First-principles data

nickel telluride (NiTe) (space group R3m, rhombohedral) by r2SCAN -> orbital-resolved DOS at EF for Ni 3d (eV⁻¹ per Ni atom) 0.55, orbital-resolved DOS at EF for Te 5s (eV⁻¹ per Te atom) 0.037, orbital-resolved DOS at EF for Te 5p (eV⁻¹ per Te atom) 0.41
Nb5S8 (space group P312) by r²SCAN+rVV10 -> orbital-resolved DOS at EF for Nb 4d (eV⁻¹ per Nb atom) 0.54, orbital-resolved DOS at EF for S 3p (eV⁻¹ per S atom) 0.095
LaY2Ir7Cu2 (space group R-3m) by r2SCAN -> orbital-resolved DOS at EF for La 5d (eV⁻¹ per La atom) 0.26, orbital-resolved DOS at EF for La 4f (eV⁻¹ per La atom) 0.047, orbital-resolved DOS at EF for Y 4d (eV⁻¹ per Y atom) 0.23, orbital-resolved DOS at EF for Ir 5d (eV⁻¹ per Ir atom) 0.78, orbital-resolved DOS at EF for Cu 3d (eV⁻¹ per Cu atom) 0.20
MgFe₄P₁₂O₃₆ (space group P1, triclinic) by r²SCAN+U -> orbital-resolved DOS at EF for Fe 3d (eV⁻¹ per Fe atom) 3.29, orbital-resolved DOS at EF for P 3p (eV⁻¹ per P atom) 0.009, orbital-resolved DOS at EF for O 2p (eV⁻¹ per O atom) 0.029
intermetallic BaSrSn₆ (space group P-6m2, hexagonal) by r2SCAN -> orbital-resolved DOS at EF for Ba 5d (eV⁻¹ per Ba atom) 0.27, orbital-resolved DOS at EF for Sr 4d (eV⁻¹ per Sr atom) 0.26, orbital-resolved DOS at EF for Sn 5s (eV⁻¹ per Sn atom) 0.057, orbital-resolved DOS at EF for Sn 5p (eV⁻¹ per Sn atom) 0.33
scandium palladium silicide (ScPdSi) (space group Pnma, orthorhombic) by r2SCAN -> orbital-resolved DOS at EF for Sc 3d (eV⁻¹ per Sc atom) 0.66, orbital-resolved DOS at EF for Pd 4d (eV⁻¹ per Pd atom) 0.28, orbital-resolved DOS at EF for Si 3p (eV⁻¹ per Si atom) 0.44
intermetallic LiLuCuAl (space group F-43m, cubic) by r2SCAN -> orbital-resolved DOS at EF for Lu 5d (eV⁻¹ per Lu atom) 0.28, orbital-resolved DOS at EF for Lu 4f (eV⁻¹ per Lu atom) 0.00, orbital-resolved DOS at EF for Cu 3d (eV⁻¹ per Cu atom) 0.036, orbital-resolved DOS at EF for Al 3p (eV⁻¹ per Al atom) 0.077
copper cobalt selenide (Cu₂CoSe₄) (space group C2/m, monoclinic) by r2SCAN -> orbital-resolved DOS at EF for Cu 3d (eV⁻¹ per Cu atom) 0.28, orbital-resolved DOS at EF for Co 3d (eV⁻¹ per Co atom) 0.44, orbital-resolved DOS at EF for Se 4p (eV⁻¹ per Se atom) 0.48
Ti4TaRh5 (space group P4/mmm) by r2SCAN -> orbital-resolved DOS at EF for Ti 3d (eV⁻¹ per Ti atom) 0.98, orbital-resolved DOS at EF for Ta 5d (eV⁻¹ per Ta atom) 0.57, orbital-resolved DOS at EF for Rh 4d (eV⁻¹ per Rh atom) 0.34
intermetallic MnNi₁₄Zn (space group Amm2, orthorhombic) by r2SCAN -> orbital-resolved DOS at EF for Mn 3d (eV⁻¹ per Mn atom) 0.22, orbital-resolved DOS at EF for Ni 3d (eV⁻¹ per Ni atom) 1.00, orbital-resolved DOS at EF for Zn 3d (eV⁻¹ per Zn atom) 0.015
Ir3Te4S2 (space group C2/m) by r2SCAN -> orbital-resolved DOS at EF for Ir 5d (eV⁻¹ per Ir atom) 0.19, orbital-resolved DOS at EF for Te 5s (eV⁻¹ per Te atom) 0.016, orbital-resolved DOS at EF for Te 5p (eV⁻¹ per Te atom) 0.097, orbital-resolved DOS at EF for S 3p (eV⁻¹ per S atom) 0.20
intermetallic CaAu₂Zn₂ (space group P4/nmm, tetragonal) by r2SCAN -> orbital-resolved DOS at EF for Ca 3d (eV⁻¹ per Ca atom) 0.45, orbital-resolved DOS at EF for Au 5d (eV⁻¹ per Au atom) 0.058, orbital-resolved DOS at EF for Zn 3d (eV⁻¹ per Zn atom) 0.005
Sc3Mg3CuGe2 (space group P-62m) by r2SCAN -> orbital-resolved DOS at EF for Sc 3d (eV⁻¹ per Sc atom) 0.61, orbital-resolved DOS at EF for Cu 3d (eV⁻¹ per Cu atom) 0.034, orbital-resolved DOS at EF for Ge 4s (eV⁻¹ per Ge atom) 0.002, orbital-resolved DOS at EF for Ge 4p (eV⁻¹ per Ge atom) 0.080
Ba2Au3ZnIn4 (space group P-4m2) by r2SCAN -> orbital-resolved DOS at EF for Ba 5d (eV⁻¹ per Ba atom) 0.71, orbital-resolved DOS at EF for Au 5d (eV⁻¹ per Au atom) 0.092, orbital-resolved DOS at EF for Zn 3d (eV⁻¹ per Zn atom) 0.011, orbital-resolved DOS at EF for In 5s (eV⁻¹ per In atom) 0.053, orbital-resolved DOS at EF for In 5p (eV⁻¹ per In atom) 0.71
intermetallic PtIn₃ (space group Cmcm, orthorhombic) by r2SCAN -> orbital-resolved DOS at EF for Pt 5d (eV⁻¹ per Pt atom) 0.13, orbital-resolved DOS at EF for In 5s (eV⁻¹ per In atom) 0.064, orbital-resolved DOS at EF for In 5p (eV⁻¹ per In atom) 0.19
palladium iridium telluride (PdIrTe₃) (space group Cmc2₁, orthorhombic) by r2SCAN -> orbital-resolved DOS at EF for Pd 4d (eV⁻¹ per Pd atom) 0.62, orbital-resolved DOS at EF for Ir 5d (eV⁻¹ per Ir atom) 0.71, orbital-resolved DOS at EF for Te 5s (eV⁻¹ per Te atom) 0.085, orbital-resolved DOS at EF for Te 5p (eV⁻¹ per Te atom) 0.51
intermetallic BaScPd₂ (space group P4/mmm, tetragonal) by r2SCAN -> orbital-resolved DOS at EF for Ba 5d (eV⁻¹ per Ba atom) 0.53, orbital-resolved DOS at EF for Sc 3d (eV⁻¹ per Sc atom) 0.65, orbital-resolved DOS at EF for Pd 4d (eV⁻¹ per Pd atom) 0.098
intermetallic YPtAl (space group Pnma, orthorhombic) by r2SCAN -> orbital-resolved DOS at EF for Y 4d (eV⁻¹ per Y atom) 0.59, orbital-resolved DOS at EF for Pt 5d (eV⁻¹ per Pt atom) 0.15, orbital-resolved DOS at EF for Al 3p (eV⁻¹ per Al atom) 0.44
zirconium copper oxide (Zr₄CuO₂) (space group Cmcm, orthorhombic) by r2SCAN -> orbital-resolved DOS at EF for Zr 4d (eV⁻¹ per Zr atom) 0.66, orbital-resolved DOS at EF for Cu 3d (eV⁻¹ per Cu atom) 0.12, orbital-resolved DOS at EF for O 2p (eV⁻¹ per O atom) 0.056
intermetallic MoCr₃ (space group Fm-3m, cubic) by r2SCAN -> orbital-resolved DOS at EF for Mo 4d (eV⁻¹ per Mo atom) 0.17, orbital-resolved DOS at EF for Cr 3d (eV⁻¹ per Cr atom) 0.16
scandium platinum silicide (ScPt₂Si₃) (space group C2/m, monoclinic) by r2SCAN -> orbital-resolved DOS at EF for Sc 3d (eV⁻¹ per Sc atom) 0.43, orbital-resolved DOS at EF for Pt 5d (eV⁻¹ per Pt atom) 0.092, orbital-resolved DOS at EF for Si 3p (eV⁻¹ per Si atom) 0.16
intermetallic Sc₆NiCu (space group I4/mmm, tetragonal) by r2SCAN -> orbital-resolved DOS at EF for Sc 3d (eV⁻¹ per Sc atom) 0.69, orbital-resolved DOS at EF for Ni 3d (eV⁻¹ per Ni atom) 0.42, orbital-resolved DOS at EF for Cu 3d (eV⁻¹ per Cu atom) 0.12
chalcopyrite TlCuS₂ by r2SCAN -> orbital-resolved DOS at EF for Tl 6s (eV⁻¹ per Tl atom) 0.00, orbital-resolved DOS at EF for Tl 6p (eV⁻¹ per Tl atom) 0.001, orbital-resolved DOS at EF for Cu 3d (eV⁻¹ per Cu atom) 0.030, orbital-resolved DOS at EF for S 3p (eV⁻¹ per S atom) 0.018
intermetallic ZnGa₃Al₄ (space group Pmna, orthorhombic) by r2SCAN -> orbital-resolved DOS at EF for Zn 3d (eV⁻¹ per Zn atom) 0.016, orbital-resolved DOS at EF for Ga 4s (eV⁻¹ per Ga atom) 0.13, orbital-resolved DOS at EF for Ga 4p (eV⁻¹ per Ga atom) 0.24, orbital-resolved DOS at EF for Al 3p (eV⁻¹ per Al atom) 0.22
bismuth rhodium oxide (Bi₃RhO₇) (space group C222₁, orthorhombic) by r2SCAN -> orbital-resolved DOS at EF for Bi 6s (eV⁻¹ per Bi atom) 0.24, orbital-resolved DOS at EF for Bi 6p (eV⁻¹ per Bi atom) 0.032, orbital-resolved DOS at EF for Rh 4d (eV⁻¹ per Rh atom) 1.25, orbital-resolved DOS at EF for O 2p (eV⁻¹ per O atom) 0.41
niobium chromium germanide (NbCrGe) (space group P-62m, hexagonal) by r2SCAN -> orbital-resolved DOS at EF for Nb 4d (eV⁻¹ per Nb atom) 0.86, orbital-resolved DOS at EF for Cr 3d (eV⁻¹ per Cr atom) 1.18, orbital-resolved DOS at EF for Ge 4s (eV⁻¹ per Ge atom) 0.023, orbital-resolved DOS at EF for Ge 4p (eV⁻¹ per Ge atom) 0.14
ScMgPtAu (space group F-43m) by r2SCAN -> orbital-resolved DOS at EF for Sc 3d (eV⁻¹ per Sc atom) 0.78, orbital-resolved DOS at EF for Pt 5d (eV⁻¹ per Pt atom) 0.21, orbital-resolved DOS at EF for Au 5d (eV⁻¹ per Au atom) 0.078
Li2YIn (space group Fm-3m) by r2SCAN -> orbital-resolved DOS at EF for Y 4d (eV⁻¹ per Y atom) 0.70, orbital-resolved DOS at EF for In 5s (eV⁻¹ per In atom) 0.001, orbital-resolved DOS at EF for In 5p (eV⁻¹ per In atom) 0.079
intermetallic VPd₂Au₅ (space group Pbam, orthorhombic) by r2SCAN -> orbital-resolved DOS at EF for V 3d (eV⁻¹ per V atom) 0.89, orbital-resolved DOS at EF for Pd 4d (eV⁻¹ per Pd atom) 0.21, orbital-resolved DOS at EF for Au 5d (eV⁻¹ per Au atom) 0.081
Y₅SeS₅ (space group C2/m, monoclinic) by r2SCAN -> orbital-resolved DOS at EF for Y 4d (eV⁻¹ per Y atom) 0.56, orbital-resolved DOS at EF for Se 4p (eV⁻¹ per Se atom) 0.064, orbital-resolved DOS at EF for S 3p (eV⁻¹ per S atom) 0.054
intermetallic ScZr₂Pt (space group Immm, orthorhombic) by r2SCAN -> orbital-resolved DOS at EF for Sc 3d (eV⁻¹ per Sc atom) 0.44, orbital-resolved DOS at EF for Zr 4d (eV⁻¹ per Zr atom) 0.73, orbital-resolved DOS at EF for Pt 5d (eV⁻¹ per Pt atom) 0.16
manganese tantalum oxide (Mn₆TaO₁₂) (space group R-3, rhombohedral) by r²SCAN+U -> orbital-resolved DOS at EF for Mn 3d (eV⁻¹ per Mn atom) 0.22, orbital-resolved DOS at EF for Ta 5d (eV⁻¹ per Ta atom) 0.019, orbital-resolved DOS at EF for O 2p (eV⁻¹ per O atom) 0.18